Calculated properties

When W in fcc Rh (at the Σ7 (321)[-111] STGB) (substitutional at Rh site, 1.23 solute atoms/nm²) is calculated with DFT-r2SCAN (remark: the solute's site lies off the boundary plane), the minimum W–Rh separation is 2.59 Å, the net Bader charge of the W solute atom is 1.18 e and the grain boundary expansion relative to the clean boundary, measured along the boundary normal is 0.01 Å.